Relaxed structures from a DFT study of Ru on Si's site at the 30° Shockley partial in Si (Fd-3m)

They can include metastable forms and reference structures, such as a clean host or a free molecule. Learned potentials proposed many of the starting structures, and made any amorphous part.

The defect in the dipole's cell (RuSi575, charge -1, net moment 1 μB), relaxed in r2SCAN:
576
Lattice="20.5541 -18.8822 0.9265 19.5229 18.8822 -0.7957 0 0 15.3992" pbc="T T T"
Si 11.993 9.03 -0.312
Si 27.568 9.823 -0.267
Si 25.384 6.668 -0.181
Si 25.363 9.017 -0.186
Si 14.233 9.811 -0.196
Si 14.258 12.179 -0.173
Si 21.02 2.739 -0.051
Si 16.551 3.532 -0.086
Si 23.229 3.528 -0.079
Si 16.5 5.888 -0.15
Si 23.173 5.881 -0.129
Si 18.726 6.667 -0.123
Si 18.706 9.024 -0.136
Si 20.931 9.806 -0.134
Si 20.939 12.163 -0.102
Si 23.159 12.949 -0.131
Si 16.501 12.953 -0.108
Si 23.193 15.306 -0.064
Si 16.561 15.313 -0.032
Si 18.802 16.106 -0.011
Si 12.379 -0.411 0.14
Si 14.551 0.389 0.066
Si 21.121 0.385 0.054
Si 25.793 -2.748 0.211
Si 12.422 -2.779 0.265
Si 28.105 -6.641 0.398
Si 10.289 -6.036 0.435
Si 10.284 -3.727 0.436
Si 30.35 -5.855 0.545
Si 30.399 -3.486 0.465
Si 8.049 -6.728 0.555
Si 5.877 -2.773 0.672
Si 5.95 -0.392 0.85
Si 32.631 -2.746 0.883
Si 3.786 0.411 0.942
Si 39.548 -0.407 1.07
Si 37.355 0.395 1.122
Si 4.063 2.766 1.163
Si 6.331 3.533 1.243
Si 32.824 -0.393 1.291
Si 6.377 5.898 1.319
Si 33.113 3.604 1.433
Si 33.133 5.943 1.478
Si 8.626 6.652 1.52
Si 30.906 2.863 1.642
Si 28.701 6.711 1.602
Si 28.688 9.05 1.628
Si 10.885 9.823 1.6
Si 9.185 -0.624 1.717
Si 10.949 2.695 1.681
Si 13.136 5.879 1.684
Si 26.508 5.883 1.727
Si 15.357 9.03 1.742
Si 24.254 9.799 1.748
Si 24.353 2.74 1.844
Si 13.174 3.516 1.762
Si 26.556 3.526 1.766
Si 19.843 5.88 1.81
Si 15.367 6.668 1.761
Si 22.06 6.663 1.797
Si 22.038 9.016 1.787
Si 17.59 9.81 1.787
Si 24.254 12.148 1.776
Si 17.607 12.169 1.819
Si 19.837 12.954 1.833
Si 28.832 -0.402 1.915
Si 24.479 0.387 1.927
Si 17.68 2.743 1.861
Si 19.898 3.526 1.864
Si 19.888 15.311 1.907
Si 22.113 16.108 1.886
Si 15.597 -0.4 2.04
Si 22.275 -0.401 1.971
Si 11.245 0.368 2.036
Si 17.802 0.391 2
Si 17.961 -16.117 2.096
Si 20.187 -15.319 2.079
Si 20.188 -3.534 2.106
Si 15.726 -2.754 2.126
Si 22.408 -2.754 2.104
Si 20.24 -12.961 2.15
Si 15.821 -12.159 2.203
Si 22.47 -12.175 2.167
Si 15.824 -9.81 2.228
Si 22.491 -9.815 2.195
Si 18.04 -9.026 2.191
Si 24.723 -9.034 2.242
Si 18.02 -6.672 2.177
Si 24.718 -6.671 2.217
Si 13.571 -5.907 2.241
Si 20.238 -5.889 2.165
Si 13.528 -3.553 2.191
Si 26.919 -3.519 2.198
Si 30.887 0.601 2.25
Si 11.388 -9.068 2.346
Si 26.949 -5.882 2.294
Si 9.169 -2.884 2.328
Si 29.154 -2.723 2.289
Si 29.203 -9.847 2.403
Si 11.376 -6.729 2.37
Si 31.466 -6.686 2.49
Si 6.942 -5.957 2.499
Si 6.96 -3.618 2.547
Si 33.709 -5.913 2.679
Si 7.255 0.366 2.698
Si 33.782 -3.549 2.774
Si 36.036 -2.778 2.841
Si 2.715 -0.405 2.861
Si 0.524 0.399 2.914
Si 36.291 -0.419 3.046
Si 34.124 0.379 3.132
Si 7.476 2.708 3.151
Si 34.198 2.76 3.308
Si 32.027 6.714 3.422
Si 9.746 3.434 3.537
Si 29.791 3.709 3.533
Si 9.752 5.826 3.48
Si 29.787 6.019 3.538
Si 11.998 9.018 3.549
Si 11.991 6.641 3.588
Si 27.583 9.808 3.581
Si 14.317 2.736 3.729
Si 27.653 2.758 3.699
Si 16.494 5.884 3.702
Si 23.183 5.881 3.718
Si 18.721 6.666 3.727
Si 25.396 6.668 3.661
Si 18.705 9.024 3.714
Si 25.369 9.019 3.659
Si 14.234 9.809 3.66
Si 20.93 9.808 3.716
Si 14.258 12.177 3.69
Si 20.944 12.166 3.746
Si 23.167 12.952 3.717
Si 27.703 0.389 3.813
Si 21.028 2.741 3.796
Si 16.543 3.526 3.766
Si 23.237 3.527 3.767
Si 16.499 12.952 3.751
Si 16.562 15.311 3.838
Si 23.214 15.31 3.783
Si 18.956 -0.396 3.916
Si 25.527 -0.402 3.9
Si 14.438 0.386 3.947
Si 21.161 0.387 3.891
Si 18.796 16.106 3.852
Si 21.273 -16.114 3.997
Si 16.881 -15.315 4.046
Si 23.516 -15.32 4.022
Si 16.852 -3.54 4.049
Si 19.06 -2.75 4.02
Si 12.225 -0.429 4.046
Si 16.917 -12.959 4.11
Si 23.576 -12.96 4.095
Si 19.137 -12.171 4.084
Si 19.148 -9.814 4.113
Si 21.372 -9.031 4.117
Si 21.355 -6.674 4.1
Si 16.905 -5.892 4.103
Si 23.581 -5.895 4.127
Si 23.534 -3.538 4.056
Si 12.415 -2.775 4.122
Si 25.757 -2.749 4.087
Si 25.818 -12.183 4.161
Si 12.509 -9.837 4.242
Si 25.846 -9.815 4.182
Si 14.714 -9.03 4.163
Si 14.695 -6.681 4.154
Si 28.096 -6.654 4.25
Si 28.087 -9.034 4.3
Si 10.245 -5.916 4.291
Si 10.225 -3.555 4.299
Si 30.347 -3.451 4.296
Si 8.046 -6.728 4.406
Si 30.337 -5.841 4.359
Si 5.917 -2.791 4.515
Si 6.13 -0.429 4.638
Si 32.634 -2.74 4.674
Si 3.922 0.393 4.747
Si 30.932 0.604 4.707
Si 32.985 -0.406 5.03
Si 39.493 -0.407 4.962
Si 37.3 0.396 5.027
Si 4.082 2.757 5.003
Si 6.345 3.522 5.077
Si 6.385 5.891 5.161
Si 33.131 3.609 5.253
Si 33.139 5.947 5.323
Si 30.931 2.857 5.365
Si 8.631 6.65 5.366
Si 10.876 9.845 5.439
Si 10.921 2.681 5.546
Si 13.128 5.865 5.542
Si 28.697 6.719 5.501
Si 28.688 9.056 5.502
Si 13.159 3.498 5.62
Si 26.543 3.544 5.623
Si 26.5 5.896 5.585
Si 15.362 6.659 5.614
Si 22.062 6.664 5.642
Si 15.356 9.023 5.595
Si 22.037 9.017 5.635
Si 17.59 9.804 5.639
Si 24.253 9.798 5.594
Si 24.25 12.146 5.628
Si 28.981 -0.363 5.677
Si 17.684 2.745 5.706
Si 24.345 2.744 5.701
Si 19.9 3.527 5.709
Si 19.845 5.882 5.656
Si 17.611 12.164 5.67
Si 19.841 12.952 5.682
Si 22.124 16.108 5.731
Si 15.631 -0.401 5.844
Si 22.248 -0.402 5.847
Si 17.826 0.392 5.82
Si 24.445 0.389 5.821
Si 19.897 15.31 5.756
Si 20.181 -15.318 5.937
Si 17.953 -16.116 5.957
Si 20.236 -12.96 6.004
Si 15.825 -12.156 6.049
Si 22.466 -12.171 6.021
Si 22.489 -9.811 6.047
Si 18.04 -9.025 6.043
Si 18.017 -6.672 6.031
Si 20.234 -5.89 6.019
Si 13.534 -3.557 6.039
Si 20.177 -3.536 5.959
Si 15.731 -2.755 5.966
Si 22.394 -2.754 5.96
Si 11.088 0.348 5.987
Si 15.824 -9.807 6.079
Si 24.723 -9.03 6.095
Si 24.719 -6.666 6.069
Si 13.577 -5.909 6.084
Si 26.954 -5.875 6.146
Si 26.919 -3.507 6.055
Si 29.157 -2.691 6.141
Si 11.389 -9.069 6.172
Si 11.38 -6.732 6.171
Si 29.202 -9.849 6.254
Si 31.444 -6.653 6.332
Si 9.143 -2.874 6.306
Si 6.937 -5.96 6.354
Si 6.943 -3.622 6.426
Si 33.691 -5.899 6.531
Si 33.728 -3.53 6.623
Si 35.992 -2.767 6.689
Si 2.777 -0.404 6.66
Si 0.583 0.399 6.727
Si 7.09 0.395 6.652
Si 36.151 -0.401 6.937
Si 9.14 -0.621 6.961
Si 33.942 0.417 7.044
Si 7.447 2.726 7.022
Si 34.156 2.78 7.166
Si 9.745 5.833 7.334
Si 32.03 6.715 7.27
Si 9.732 3.444 7.394
Si 29.851 3.542 7.371
Si 29.831 5.903 7.381
Si 11.983 6.654 7.434
Si 11.989 9.035 7.393
Si 27.568 9.824 7.432
Si 27.658 2.767 7.542
Si 25.38 6.677 7.511
Si 25.361 9.024 7.509
Si 14.231 9.814 7.506
Si 14.252 12.182 7.534
Si 27.847 0.421 7.615
Si 14.332 2.734 7.576
Si 21.017 2.741 7.646
Si 16.552 3.531 7.614
Si 23.225 3.532 7.617
Si 16.501 5.887 7.552
Si 23.172 5.884 7.569
Si 18.727 6.666 7.577
Si 18.708 9.023 7.566
Si 20.932 9.806 7.567
Si 20.94 12.163 7.599
Si 23.16 12.948 7.57
Si 16.496 12.955 7.594
Si 23.196 15.305 7.639
Si 25.634 -0.393 7.721
Si 16.547 15.315 7.676
Si 18.794 16.107 7.693
Si 21.288 -16.115 7.841
Si 12.379 -0.411 7.839
Si 18.913 -0.398 7.776
Si 14.552 0.387 7.767
Si 21.117 0.387 7.751
Si 16.859 -15.319 7.901
Si 23.528 -15.321 7.863
Si 23.582 -12.961 7.94
Si 19.131 -12.173 7.937
Si 16.84 -3.538 7.9
Si 23.531 -3.532 7.904
Si 19.047 -2.751 7.872
Si 25.756 -2.744 7.941
Si 16.908 -12.961 7.963
Si 25.824 -12.189 8.006
Si 19.147 -9.816 7.964
Si 25.847 -9.819 8.031
Si 14.708 -9.034 8.014
Si 21.371 -9.03 7.968
Si 14.684 -6.684 8.007
Si 21.358 -6.672 7.951
Si 16.895 -5.892 7.955
Si 23.585 -5.89 7.979
Si 12.423 -2.779 7.964
Si 12.495 -9.821 8.093
Si 28.088 -6.652 8.107
Si 10.289 -6.035 8.134
Si 10.285 -3.727 8.135
Si 28.085 -9.034 8.151
Si 30.323 -5.828 8.217
Si 30.318 -3.436 8.158
Si 8.049 -6.727 8.254
Si 5.879 -2.773 8.373
Si 32.591 -2.72 8.547
Si 5.951 -0.391 8.55
Si 3.787 0.411 8.643
Si 39.547 -0.407 8.772
Si 37.354 0.395 8.826
Si 4.063 2.766 8.864
Si 6.332 3.534 8.944
Si 32.818 -0.377 8.982
Si 6.377 5.899 9.02
Si 33.112 3.605 9.133
Si 33.133 5.944 9.178
Si 8.626 6.654 9.22
Si 30.903 2.87 9.344
Si 28.701 6.717 9.303
Si 28.689 9.054 9.328
Si 10.872 9.854 9.29
Si 9.185 -0.624 9.417
Si 10.949 2.695 9.381
Si 13.136 5.88 9.383
Si 26.5 5.908 9.423
Si 15.356 9.032 9.443
Si 24.255 9.798 9.448
Si 24.346 2.749 9.54
Si 13.174 3.517 9.462
Si 26.54 3.561 9.463
Si 19.844 5.88 9.51
Si 15.367 6.669 9.46
Si 22.061 6.664 9.497
Si 22.039 9.016 9.487
Si 17.589 9.81 9.487
Si 24.255 12.147 9.476
Si 17.605 12.17 9.519
Si 19.835 12.954 9.533
Si 28.818 -0.374 9.623
Si 24.472 0.396 9.625
Si 17.681 2.743 9.561
Si 19.898 3.525 9.564
Si 19.885 15.311 9.607
Si 22.111 16.107 9.586
Si 15.597 -0.401 9.74
Si 22.269 -0.398 9.666
Si 11.246 0.368 9.736
Si 17.802 0.39 9.7
Si 17.961 -16.117 9.798
Si 20.186 -15.319 9.78
Si 20.176 -3.533 9.805
Si 15.727 -2.755 9.826
Si 22.391 -2.751 9.807
Si 20.239 -12.961 9.851
Si 15.821 -12.158 9.904
Si 22.469 -12.176 9.868
Si 15.823 -9.809 9.928
Si 22.489 -9.816 9.896
Si 18.04 -9.025 9.892
Si 24.721 -9.034 9.945
Si 18.019 -6.672 9.878
Si 24.714 -6.671 9.922
Si 13.572 -5.906 9.941
Si 20.237 -5.888 9.868
Si 13.528 -3.553 9.891
Si 26.893 -3.515 9.91
Si 11.389 -9.066 10.047
Si 26.943 -5.88 10.005
Si 9.171 -2.884 10.028
Si 29.113 -2.697 10.014
Si 30.884 0.61 9.95
Si 29.2 -9.845 10.107
Si 11.377 -6.728 10.07
Si 31.437 -6.64 10.188
Si 6.944 -5.957 10.199
Si 6.963 -3.618 10.247
Si 33.69 -5.898 10.376
Si 7.256 0.367 10.398
Si 33.709 -3.534 10.476
Si 35.99 -2.774 10.536
Si 2.714 -0.405 10.561
Si 0.523 0.399 10.615
Si 36.28 -0.42 10.745
Si 34.112 0.378 10.838
Si 7.477 2.708 10.851
Si 34.194 2.759 11.008
Si 32.028 6.715 11.122
Si 9.747 3.436 11.237
Si 29.79 3.715 11.235
Si 9.752 5.829 11.179
Si 29.788 6.023 11.239
Si 11.991 9.034 11.239
Si 11.988 6.653 11.28
Si 27.583 9.808 11.282
Si 14.318 2.736 11.428
Si 27.639 2.796 11.385
Si 16.495 5.884 11.401
Si 23.183 5.882 11.419
Si 18.721 6.665 11.427
Si 25.395 6.671 11.367
Si 18.706 9.023 11.413
Si 25.369 9.021 11.363
Si 14.23 9.817 11.355
Si 20.931 9.807 11.415
Si 14.248 12.187 11.385
Si 20.945 12.165 11.445
Si 16.492 12.956 11.447
Si 23.168 12.951 11.417
Si 27.679 0.444 11.501
Si 21.028 2.741 11.496
Si 16.544 3.526 11.466
Si 23.236 3.528 11.469
Si 16.541 15.316 11.528
Si 23.215 15.309 11.481
Si 18.783 16.107 11.544
Si 18.957 -0.396 11.615
Si 25.52 -0.394 11.592
Si 14.439 0.386 11.647
Si 21.161 0.388 11.593
Si 21.273 -16.114 11.698
Si 16.878 -15.316 11.745
Si 23.516 -15.319 11.722
Si 19.059 -2.75 11.723
Si 12.226 -0.429 11.746
Si 16.917 -12.959 11.811
Si 23.576 -12.959 11.796
Si 19.136 -12.171 11.785
Si 19.148 -9.814 11.813
Si 21.372 -9.028 11.818
Si 21.359 -6.671 11.802
Si 16.905 -5.892 11.804
Si 23.584 -5.887 11.832
Si 16.851 -3.539 11.751
Si 23.523 -3.531 11.751
Si 12.416 -2.775 11.822
Si 25.74 -2.738 11.799
Si 25.817 -12.182 11.862
Si 12.51 -9.836 11.943
Si 25.846 -9.814 11.884
Si 14.714 -9.029 11.863
Si 14.695 -6.68 11.854
Si 28.084 -9.029 12.002
Si 28.094 -6.651 11.96
Si 10.246 -5.916 11.992
Si 10.226 -3.555 12
Si 8.047 -6.727 12.106
Si 30.317 -5.802 12.076
Si 30.225 -3.395 12.089
Si 5.918 -2.792 12.214
Si 6.13 -0.429 12.337
Si 32.572 -2.73 12.407
Si 3.923 0.393 12.446
Si 30.903 0.587 12.402
Si 32.964 -0.403 12.733
Si 39.487 -0.407 12.66
Si 37.293 0.395 12.727
Si 4.082 2.758 12.703
Si 6.345 3.523 12.777
Si 6.386 5.892 12.86
Si 33.122 3.601 12.952
Si 33.136 5.94 13.023
Si 30.921 2.843 13.063
Si 8.632 6.653 13.065
Si 10.877 9.851 13.136
Si 10.921 2.682 13.245
Si 13.126 5.87 13.236
Si 28.697 6.717 13.203
Si 28.688 9.054 13.203
Si 28.929 -0.451 13.299
Si 13.158 3.502 13.316
Si 26.545 3.539 13.331
Si 26.501 5.893 13.291
Si 15.361 6.661 13.31
Si 22.063 6.663 13.343
Si 15.354 9.025 13.289
Si 22.037 9.016 13.335
Si 17.589 9.806 13.335
Si 24.253 9.796 13.298
Si 24.25 12.145 13.329
Si 17.685 2.745 13.407
Si 24.345 2.742 13.402
Si 19.901 3.527 13.411
Si 19.845 5.881 13.357
Si 17.61 12.166 13.364
Si 19.84 12.952 13.378
Si 19.893 15.31 13.447
Si 22.121 16.108 13.425
Si 15.633 -0.401 13.545
Si 22.25 -0.401 13.548
Si 17.828 0.392 13.521
Si 24.447 0.389 13.522
Si 20.18 -15.316 13.636
Si 17.951 -16.117 13.656
Si 20.238 -12.957 13.703
Si 15.822 -12.159 13.749
Si 22.468 -12.165 13.72
Si 22.497 -9.803 13.746
Si 18.039 -9.026 13.743
Si 18.017 -6.673 13.732
Si 20.235 -5.889 13.72
Si 13.535 -3.556 13.74
Si 20.181 -3.535 13.662
Si 27.033 -3.421 13.712
Si 15.732 -2.755 13.668
Si 22.397 -2.754 13.664
Si 11.088 0.349 13.687
Si 15.823 -9.809 13.779
Si 24.732 -9.012 13.795
Si 24.744 -6.642 13.769
Si 13.577 -5.909 13.784
Si 26.981 -5.815 13.844
Si 11.388 -9.07 13.872
Si 11.38 -6.733 13.871
Ru 29.2 -2.643 13.949
Si 29.204 -9.845 13.953
Si 31.44 -6.649 14.031
Si 9.143 -2.874 14.005
Si 6.937 -5.96 14.054
Si 6.943 -3.622 14.125
Si 33.688 -5.894 14.23
Si 33.725 -3.525 14.322
Si 35.988 -2.767 14.389
Si 2.776 -0.404 14.358
Si 0.582 0.399 14.424
Si 7.09 0.395 14.351
Si 36.144 -0.402 14.637
Si 9.14 -0.621 14.661
Si 33.932 0.414 14.745
Si 7.447 2.726 14.721
Si 34.152 2.776 14.865
Si 9.745 5.833 15.032
Si 32.027 6.71 14.97
Si 9.732 3.444 15.093
Si 29.848 3.53 15.068
Si 29.829 5.894 15.081
Si 11.985 6.651 15.132
Si 27.667 2.724 15.236
Si 27.854 0.361 15.286
Si 14.331 2.736 15.274
Si 25.632 -0.4 15.424
Si 21.288 -16.114 15.54
Si 18.916 -0.398 15.477
Si 16.855 -15.32 15.599
Si 23.528 -15.32 15.562
Si 23.583 -12.96 15.638
Si 19.13 -12.173 15.636
Si 21.364 -6.67 15.648
Si 16.843 -3.538 15.602
Si 23.556 -3.53 15.599
Si 19.052 -2.751 15.575
Si 16.908 -12.962 15.662
Si 25.825 -12.186 15.705
Si 19.149 -9.815 15.663
Si 25.852 -9.815 15.728
Si 14.707 -9.035 15.713
Si 21.373 -9.028 15.667
Si 14.684 -6.685 15.707
Si 16.895 -5.892 15.655
Si 23.591 -5.886 15.673
Si 12.494 -9.825 15.792
Si 28.089 -9.024 15.848
